Simulation summary

GaF3(01-12) surface at a six-coordinate site, reaction Ga* + F* + Si(CH3)3(OCH3)(g) → Ga(OCH3)* + SiF(CH3)3(g) at a top Ga atom (originally bonded to 6 F), 2.01 nm² cell; RPBE//r2SCAN+rVV10 (remark: not checked against measurements; a state may be metastable); reaction energy of the ligand's uptake -0.54 eV